Calculations on trigonal Bi2Pd2Sn (space group P-3m1, no. 164) with r2SCAN+rVV10 yield a net spin moment of 0.00 Bohr magnetons per atom.
Calculations on monoclinic BiCu2Pd (space group C2/m, no. 12) with r2SCAN+rVV10 yield a net spin moment of 0.00 Bohr magnetons per atom.
With DFT (r2SCAN), we obtain for V2SiS4 (space group Fd-3m) a net spin moment of 0.00 Bohr magnetons per atom.
Calculations on γ-AgI with r2SCAN+rVV10 yield a net spin moment of 0.00 Bohr magnetons per atom.
With DFT (r2SCAN), we obtain for monoclinic Ba2O3Zn (space group C2/c, no. 15) a net spin moment of 0.00 Bohr magnetons per atom.
Calculations on tetragonal CuSe (space group P4/nmm, no. 129) with r2SCAN+rVV10 yield a net spin moment of 0.00 Bohr magnetons per atom.
With DFT (r2SCAN), we obtain for orthorhombic ClF3Ge2 (space group P2_12_12_1, no. 19) a net spin moment of 0.00 Bohr magnetons per atom.
Calculations on orthorhombic Cu2O5PtRu (space group Cmmm, no. 65) with DFT (r2SCAN) (remark: the magnetic order is undecided) yield a net spin moment of 0.00 Bohr magnetons per atom.
With DFT (r2SCAN), we obtain for monoclinic ordered Rb0.5Li0.5NO3 (space group P2_1, no. 4) a net spin moment of 0.00 Bohr magnetons per atom.
Calculations on orthorhombic NiSe5Y2Zn (space group Cmc2_1, no. 36) with r2SCAN+rVV10 yield a net spin moment of 0.00 Bohr magnetons per atom.
Calculations on hexagonal N3PtTi4 (space group P6_3/mmc, no. 194) with DFT (r2SCAN) yield a net spin moment of 0.00 Bohr magnetons per atom.
Calculations on monoclinic ordered Ba0.6Ca0.4O (space group Cm, no. 8) with DFT (r2SCAN) yield a net spin moment of 0.00 Bohr magnetons per atom.
Calculations on monoclinic C4HfZr4 (space group C2/c, no. 15) with DFT (r2SCAN) yield a net spin moment of 0.00 Bohr magnetons per atom.
Calculations on triclinic CoMnN2Sr (space group P-1, no. 2) with DFT (r2SCAN) yield a net spin moment of 0.00 Bohr magnetons per atom.
Calculations on triclinic NbSe4Sn (space group P-1, no. 2) with r2SCAN+rVV10 yield a net spin moment of 0.00 Bohr magnetons per atom.
Calculations on FePtSi2 (space group P21/m) with DFT (r2SCAN) yield a net spin moment of 0.00 Bohr magnetons per atom.